Calculations on the reaction Ti(NH3)I3* → TiI3* + NH3* on N/Ti-terminated TiN(100) with harmonic transition-state theory on rev-vdW-DF2 (remark: this method missed its lab check on barriers; the saddle has no imaginary mode on a rigid slab; a lower minimum than the products' lies just after the saddle) yield a log10 of the reverse reaction rate per site in s⁻¹ at unit coverages and 300 °C of 9.6. With harmonic transition-state theory on rev-vdW-DF2, we obtain for the Al(CH₃)Br₂* fragmentation step giving AlBr₂* + CH₃* on an Mo(110) slab (remark: this method missed its lab check on barriers; a lower path, on which other bonds change too, may exist; only an estimate, as no saddle converged; a reactant or product has no intact minimum) a log10 of the reverse reaction rate per site in s⁻¹ at unit coverages and 300 °C of -10.2.